a single Rh adatom at a close-packed step on vicinal Nb(110) was studied in PBEsol, where its distance to the nearest Nb atom (at the step's foot) equals 2.43 Å, its Bader charge (at the step's foot) equals -0.98 e and its magnitude of its Hirshfeld spin moment (at the step's foot) equals 0.00 μB.